compound  system  method  minimum molecule–inhibitor H–H distance [Å]  height of the precursor Hf atom above the topmost heavy atom of the undisturbed layer [Å]  Bader net charge of the adsorbate [e]
clean W(110)  methoxo(methyl)bis(methylcyclopentadienyl)hafnium adsorbed on a full inhibitor layer of butanal (bound by butanal → C4H7O* + ½ H2; 4.0 per nm²), 1.48 nm² cell  r2SCAN+rVV10  2.10  2.9  0.01